Within r2SCAN+rVV10, the 121Sb Mössbauer effect in Ca₂SbAs₂ (space group No. 127) is found to have a Sb IS vs. InSb of -3.51 mm/s, a quadrupole coupling eQV_zz at the Sb site of 12.26 mm/s, an EFG Vzz (Sb) of -28.0 ×10²¹ V/m² and an electric field gradient asymmetry η at the antimony nucleus of 0.00.

Within DFT-r2SCAN, CoNi3Al4 (space group P4/mmm) is found to have a ⟨q_Bader⟩(Co) of -2.12 e, a ⟨q_Bader⟩(Ni) of -1.84 e and a ⟨q_Bader⟩(Al) of 1.91 e.

Within DFT-HSE06, BeHgTe₂ (space group No. 33) is found to have a calculated energy gap of 1.89 eV.

Within DFT-r2SCAN, Co₃Nb₂MgSb₃ (space group No. 9) is found to have a stiffness coefficient c46 of 10.2 GPa.